InTiAs2 (P3m1) by PET-OMat-S (machine-learned potential) -> frequency of the lowest Γ-point optical mode (negative values denote imaginary frequencies) 35.07 1/cm
ZrSiTe (P4/nmm), uniaxial strain ε = -1% along [110] by PBE+D3(BJ) -> frequency of the lowest Γ-point optical mode (negative values denote imaginary frequencies) 87.84 1/cm
SnCdTe2 (C2/m), in the SnGeTe2 lattice by MACE-MPA-0 (machine-learned potential) -> frequency of the lowest Γ-point optical mode (negative values denote imaginary frequencies) 45.82 1/cm
MoPt2Ni2Si4 (P3m1) by MACE-MPA-0 (machine-learned potential) -> frequency of the lowest Γ-point optical mode (negative values denote imaginary frequencies) 40.88 1/cm